Calculated properties

## monoclinic HfO2 in P21/c, interstitial Ru, charge +3, spin 1/2, about Ci symmetry, nucleus: Ru with 6 O at 1.98 to 2.18 Å and 2 Hf at 2.58 Å, part of the defect and with the most spin
DD-PBE0 on HSE06 geometries results
remark: not checked against measurements
¹⁰¹Ru nuclear quadrupole coupling constant e²qQ/h: 187 MHz